Simulation summary

Task: estimate the r2SCAN meta-GGA result for Rb2PdF5 in P4/mmm.
Answer: maximum local moment m_max 0.42 μB, saturation magnetization 0.00 T and min(E_non-FM) − E_FM -57 meV per magnetic atom

Task: estimate the r2SCAN meta-GGA result for NaCuTe in F-43m.
Answer: E_form -0.51 eV/atom

When BeF2 (amorphous) is measured, the formation enthalpy is -244.32 kcal/mol (fluorine bomb calorimetry).
Q: What does DFT (PBE) give for BeF2 in I-42d?
A: The E_form is -3.25 eV/atom.

Task: estimate the r2SCAN meta-GGA result for PbNb5Se8 in C2/m (remark: the magnetic order is undecided).
Answer: maximum local moment m_max 0.09 μB, saturation magnetization 0.01 T, magnitude of the spin polarisation P at the Fermi energy 10 % and min(E_non-FM) − E_FM 1 meV per magnetic atom

Task: estimate the r2SCAN meta-GGA result for FeTh2N4 in I4/mmm.
Answer: maximum local moment m_max 2.33 μB, saturation magnetization 0.00 T, magnitude of the spin polarisation P at the Fermi energy 0.0 % and min(E_non-FM) − E_FM -145 meV per magnetic atom

Q: What does r2SCAN meta-GGA give for MnCoB in P4/mbm?
A: The bulk modulus is 212 GPa.

Task: estimate the r2SCAN meta-GGA result for BaZn5 in Cmcm.
Answer: E_form -0.26 eV/atom

Q: What does HSE06 hybrid DFT give for W3Se2Br12 in C2/m?
A: The computed band gap is 1.23 eV.

Task: estimate the RPBE against the same mixture result for NaLi2Cl3 in P42/mnm (compare: mixture).
Answer: energy above the competing-phase mixture (RPBE) -28 meV atom⁻¹

Task: estimate the DFT (PBEsol) result for Na4Al3Si3O12(O2) in C2 (remark: the magnetic order is undecided).
Answer: maximum local moment m_max 0.30 μB and saturation magnetization 0.03 T

Task: estimate the DFT (PBE) result for Cs2CuP in Cmcm.
Answer: E_form -0.29 eV/atom

Q: What does r2SCAN meta-GGA give for K5BiO5 in C2/m?
A: The mean atomic volume is 18.8 Å3/atom.

Q: What does r2SCAN meta-GGA give for Cs2InSbI6 in Fm-3m?
A: The D_calc is 4.38 g/cm3, the energy relative to the most stable decomposition products is 62 meV atom⁻¹ and the cohesive energy is 2.39 eV/atom.

Q: What does r2SCAN+rVV10 give for Tl3CdF5 in P4/nmm?
A: The E_form is -2.08 eV/atom.

Q: What does r2SCAN meta-GGA give for YRhIr in Cmcm (spin polarization neglected)?
A: The bulk modulus is 190 GPa.

Q: What does DFT (PBE) give for BeV2O4 in Fd-3m?
A: The E_form is -2.37 eV/atom.

Task: estimate the r2SCAN meta-GGA result for Pu3Si in Pm-3m.
Answer: maximum local moment m_max 5.39 μB, saturation magnetization 2.15 T, magnitude of the spin polarisation P at the Fermi energy 73 % and min(E_non-FM) − E_FM 77 meV per magnetic atom

Task: estimate the r2SCAN+rVV10 result for K2PdS6 in P42/m.
Answer: D_calc 2.94 g/cm3, energy relative to the most stable decomposition products 20 meV atom⁻¹ and cohesive energy 3.40 eV/atom

Task: estimate the DD-r2SCANH with spin-orbit coupling result for Li2CdAl2Te5 in C2.
Answer: E_g^dir − E_g (DD-r2SCANH) 0.01 eV

Task: estimate the r2SCAN+rVV10 result for Ba3Au2O6 in Pmmm.
Answer: mean atomic volume 17.9 Å3/atom

Task: estimate the r2SCAN+rVV10 result for TbHTe in P-6m2.
Answer: D_calc 8.21 g/cm3 and energy relative to the most stable decomposition products -133 meV atom⁻¹

Q: What does DFT (PBE) give for La3Ir4Si3 in Cmcm?
A: The D_calc is 10.17 g/cm3, the energy relative to the most stable decomposition products is 53 meV atom⁻¹, the cohesive energy is 6.50 eV/atom and the total density of states (TDOS) at E_F is 0.65 per eV per atom.

Task: estimate the DFT (PBE) result for ScTi2Al in Cmcm.
Answer: maximum local moment m_max 0.24 μB, saturation magnetization 0.11 T, magnitude of the spin polarisation P at the Fermi energy 28 % and min(E_non-FM) − E_FM 2 meV per magnetic atom

Task: estimate the r2SCAN meta-GGA result for HfFeSi in P-62m.
Answer: computed band gap 0.00 eV

Q: What does HSE06+D3 give for CoMnSe2 in R3m?
A: The computed direct band gap is 2.59 eV and the D_calc is 4.92 g/cm3.

Task: estimate the r2SCAN+U result for Sr3CrO5 in I4cm (remark: the magnetic order is undecided).
Answer: net magnetization 0.00 μ_B/atom

Q: What does DFT (PBEsol) give for KFe2Se2 in I4/mmm?
A: The maximum local moment m_max is 0.96 μB, the saturation magnetization is 0.00 T, the magnitude of the spin polarisation P at the Fermi energy is 0.0 % and the min(E_non-FM) − E_FM is -70 meV per magnetic atom.

Task: estimate the r2SCAN+rVV10 result for Rb3NbS4 in I-43m.
Answer: E_form -1.42 eV/atom

Q: What does rev-vdW-DF2 give for PtGa2I8 in C2/m (remark: the crystal is unstable)?
A: The decomposition energy for loss of solid I is 0.08 eV per I atom.

Task: estimate the r2SCAN+U fit to orders, Monte Carlo result for Tl2MnPdF6 in P4/mmm.
Answer: Néel point from a spin-model fit to magnetic orders 577 K

Task: estimate the r2SCAN+rVV10 result for Au2SiTe in P-4m2.
Answer: E_form 0.03 eV/atom

Q: What does DFT (PBE) give for KLi2MnS4 in I-42m?
A: The D_calc is 2.19 g/cm3 and the cohesive energy is 3.42 eV/atom.